DFT results

When the Ca_Al-Ca_Al associate in α-Al₂O₃ (charge -1, spin 1/2, about C1 symmetry, nucleus: Al with 6 O at 1.84 to 1.99 Å, 1.85 Å from the atom with the most spin) is calculated with DD-PBE0 on HSE06 geometries (remark: the isotropic part lacks core polarization), the isotropic hyperfine parameter a for ²⁷Al is -12.6 MHz and the ²⁷Al dipolar hyperfine coupling b (A_∥ = a_iso + 2b) is 1.00 MHz. We ran DFT-HSE06 on Tc on In's site in bixbyite In2O3 in Ia-3 (charge +1, spin 3/2, on the In site with 6 O at a mean 2.18 Å, about S6 symmetry, nucleus: O with 4 In at 2.15 to 2.20 Å, 4.51 Å from the atom with the most spin, mean of 6 alike) and found that its principal component of A(¹⁷O) with the smallest absolute value is -0.07 MHz, its ¹⁷O principal hyperfine coupling constant (middle by magnitude) is -0.28 MHz, its ¹⁷O A-tensor eigenvalue of largest magnitude is -0.57 MHz and its core-polarisation term of the isotropic ¹⁷O HFCC is 0.06 MHz. We ran HSE06 on r2SCAN geometries on an O atom (bonded to 3 In and 1 Ga; 3.24 Å from the defect) at an O vacancy (charge +2; the missing O was bonded to 1 In and 2 Ga; nearest metals In at 2.1 Å, Ga at 2.2 Å, Ga at 2.4 Å, Ga at 3.0 Å and Ga at 3.7 Å) in amorphous In-Ga oxide (In:Ga = 1:2) (remark: such values missed their lab check; a learned potential made the glass; includes a lasting rearrangement of the glass) and found that its C_Q(¹⁷O) is -2.91 MHz. When the surface reaction SiH₄* → SiH₃* + H* on silicon-terminated NbSi₂(101̄2) precovered with 7.8 CH₃/nm² (1.53 nm² cell) is calculated with optB88-vdW//rev-vdW-DF2 (remark: the same calculation in rev-vdW-DF2 missed its lab check on clean surfaces' barriers; the surface itself rearranges; the layer rearranges into a higher form than its reference, and a lower one may exist; may include a further rebuilding of the surface), the energy barrier for the surface reaction from the adsorbed initial state is 0.02 eV, the reverse barrier referenced to the products adsorbed separately is 0.70 eV and the E_TS(covered) − E_TS(clean), both relative to the gas phase is 0.60 eV. We ran r2SCAN on r2SCAN+rVV10 geometries on the reaction B-C + CH3OH → B-OCH3 + H-C of one molecule with one B-C bond in amorphous SiBCN (hydrogen content 8 at.%, cell composition Si₂₈B₂₄N₅₄C₈H₁₀) (at one 1.53 Å bond picked for a low transition state, with the attacked B bonded to 2 N and 1 C, and the leaving C to 2 B and 2 Si at angles of 86°, 113° and 129° to the bond) (remark: not checked against measurements; the glass is a bond-switching model; this glass's gap and easiest reactions may be those of defects) and found that its encounter complex energy relative to the infinitely separated molecule and glass is -0.07 eV. When Re on Al's site in MgAl2O4 spinel in Fd-3m is calculated with DFT-r2SCAN, the closest rhenium–oxygen distance, charge state +2 is 1.97 Å, the off-centre displacement of the Re atom at charge +2 is 0.00 Å, the closest rhenium–oxygen distance, charge state +1 is 2.03 Å, the off-centre displacement of the Re atom at charge +1 is 0.00 Å, the closest rhenium–oxygen distance, charge state 0 is 2.08 Å and the off-centre displacement of the Re atom at charge 0 is 0.00 Å. We ran PBEsol on r2SCAN geometries on Agᵢ in AlV₂C in P6₃/mmc (remark: not checked against measurements) and found that its solution energy of Ag relative to bulk Ag is 3.73 eV. We ran DD-r2SCAN on Ni_Ti in anatase TiO₂ in I4₁/amd (net spin 2 μB at charge +2 and 1 μB at charge +1) (remark: the same atoms are lower as another defect; the host itself traps this carrier about as well) and found that its (+2/+1) CTL above the VBM is 0.81 eV and its (+2/+1) CTL below the CBM is 3.16 eV. When the reaction Ga-O-H* + Sn(NMe2)4 → Ga-O-Sn(NMe2)3* + HNMe2 (next cycle's ligand exchange; following O-H* + GaMe3 → O-GaMe2* + CH4 and then O-GaMe2* + H2O → O-GaMe(OH)* + CH4 and then O-GaMe(OH)* + H2O → O-Ga(OH)2* + CH4; the grafted Ga is bonded to one O and one OH of the surface) on (101) surface of α-cristobalite SiO₂ with 4.9 Q³ silanols per nm² (1.63 nm² cell) is calculated with RPBE//r2SCAN+rVV10 (remark: not checked against measurements; the starting surface has a lower form), the reaction energy from separated reactants to separated products is -0.61 eV, the ΔE_rxn from separated reactants to products still adsorbed on the surface is -0.75 eV and the desorption energy E_des of the gaseous product is 0.14 eV. We ran DFT-r2SCAN on an O atom (bonded to 1 Al at 1.78 Å, 2 Mo at 2.02 to 2.15 Å and 1 La at 2.35 Å; bonded to the added La; 1.4 Å outside the electrode's outer plane) at La on Mo's site (0.6 Å outside the electrode's outer plane) in a stack of Mo(110)/a-Al₂O₃/Mo(110) stack with 6.2 extra O atoms per nm² (remark: one small model of the interface; the stack has a lower, rebuilt form) and found that its Bader charge on O in the ground state is -1.40 e. We ran PBEsol on rescaled r2SCAN geometries on an unsupported (110) film with a thickness of 0.21 nm, made of AlOs in Pm3̄m (1 atomic layer, 300 K, current along [1-10]) (remark: not checked against measurements; the relaxation wasn't fully converged) and found that its Sharvin conductance per unit width is 5.08 G₀/nm, its G_ballistic/A is 1.86 ×10¹⁵ S/m², its area-normalized ballistic conductance relative to bulk is 1.36, its conductivity relative to bulk at the same constant relaxation time is 1.49 and its majority-spin fraction of the ballistic conductance is 41 %. We ran RPBE on r2SCAN geometries on vacancy-mediated migration of Rh in ZrN in Fm3̄m (on N's site, paired with a vacancy of N) (remark: not checked against measurements) and found that its E_b(solute–vacancy), with E_b > 0 for attraction is 0.02 eV. When an O atom (neighbours Ga at 1.87 Å (which has 4 O), Ga at 1.99 Å (5 O), In at 2.06 Å (4 O); 3.91 Å from the defect) at an O vacancy (charge 0; the missing O was bonded to 3 Ga; nearest metals Ga at 1.4 Å, Ga at 1.9 Å, Ga at 2.3 Å, In at 3.4 Å and Ga at 3.7 Å) in indium gallium oxide (amorphous, 1 In per 1 Ga) (1 eV broadening, energy scale calibrated to ZnO's measured peak) is calculated with LAK with a full core hole on r2SCAN geometries (remark: not checked against measurements; a learned potential made the glass), the cross section at the 1st of 5 maxima in the O K-edge NEXAFS spectrum is 1.01 Mb, the σ_abs at O K-edge peak 2 of 5 is 0.71 Mb, the σ_abs at the 3rd of 5 O K-edge peaks is 0.65 Mb, the oxygen K-edge X-ray absorption cross section at peak 4 of 5 is 0.74 Mb and the oxygen K-edge X-ray absorption cross section at peak 5 of 5 is 0.50 Mb. When the etch step (*Ge)(*Si)Ge(OH)2 + H2O(g) → (*Si)Ge(OH)3 + *GeH (H2O breaking the Ge-Ge back bond; once the site has reacted with 1 H2O) on H-terminated Si₀.₅Ge₀.₅(100)-(2×1) with one H per dimer atom (at the Ge that starts bonded to O at 1.79, O at 1.80, Si at 2.40 and Ge at 2.44 Å, whose 2.44 Å bond breaks, 1.22 nm² cell) is calculated with r2SCAN+rVV10 (remark: one random arrangement of the alloy), the outward dipole moment of the cell at the TS relative to the unreacted surface is -0.11 e Å, the Hirshfeld atomic charge q(O) of the reacting atom at the TS is -0.18 e, the Hirshfeld atomic charge q(H) of the reacting atom at the TS is 0.03 e and the out-of-plane dipole change per cell with the reaction products still adsorbed (relative to the surface before reaction, positive outwards) is -0.10 e Å. We ran harmonic transition-state theory on RPBE//rev-vdW-DF2 on Al(CH₃)₂Cl* dissociation to Al(CH₃)₂* + Cl* over Al-precovered, Al-terminated Al₃Ti(110) (17.1 adatoms/nm²) (1.4 nm² cell) (remark: may be too fast, as any rise to the separated fragments isn't counted) and found that its 200 °C forward rate constant, log10(k/s⁻¹) is 10.2, its 300 °C forward rate constant, log10(k/s⁻¹) is 10.7, its 400 °C forward rate constant, log10(k/s⁻¹) is 11.1 and its base-10 logarithm of the reactive sticking coefficient at 300 °C is -5.0. When the band of the symmetric Hf-O stretch of OH bonded to two Hf (mixed with the Hf-O stretch of OH bonded to Hf; one mode per cell) at the reacting site before the step O-H* + HfCl4 → O-HfCl3* + HCl on amorphous HfO2 with 6.7 OH per nm² (1.2 nm² cell) is calculated with r2SCAN+rVV10 (remark: one small patch, and a learned potential made the glass), the average interatomic distance in the bonds that stretch is 2.113 Å and the longitudinal interatomic force constant (Cartesian IFC) of the bond is 7.9 eV/Å².